First-principles data

With r²SCAN+rVV10//rev-vdW-DF2, we obtain for the dissociation step *Hf(NH$_2$)I$_3$ → *HfI$_3$ + *NH$_2$ on the (100) facet of HfN terminated by both Hf and N (remark: this method puts whole depositions too far uphill) a ΔE of reaction with adsorbates at infinite separation of 1.21 eV. With RPBE//rev-vdW-DF2, we obtain for the reaction cyclo[CCCH2CH2CH(O)CCH2CH]* → cyclo[CCCH2CH2CH(O)CCHCH]* + H* on Ir(100) (remark: not checked against measurements) a ΔE of reaction with adsorbates at infinite separation of -0.13 eV.